Calculated properties

Zr3S5Te [P3m1], +3% uniaxial strain along [11-20] by r²SCAN+SOC => DOS within ~0.2 eV of EF 0.184 states/eV per atom
LaSc₂Al₃ [#123] by rMS-RPBEl => DOS within ~0.2 eV of EF 0.480 states/eV per atom
RhTi₃ [#221], fixed RhAl₃ cell by LDA (VWN) => DOS within ~0.2 eV of EF 1.715 states/eV per atom, avg. Fermi velocity vF 2.847 10⁵ m/s
TiV2Mo [Fm-3m], on the lattice of TiNb2Mo by PBEsol => DOS within ~0.2 eV of EF 1.867 states/eV per atom, avg. Fermi velocity vF 3.106 10⁵ m/s, spin polarisation of the electronic states near the Fermi level -14.21 %, largest local spin magnetic moment μ_spin 0.438 μB